First-principles data

r²SCAN run on PtY2 (Pnma), biaxial ε_∥ = -1%, (100) plane finished: longest Y bond length in the first coordination shell = 3.056 Å, perpendicular strain ε_⊥ along the (100) normal = 1.065 %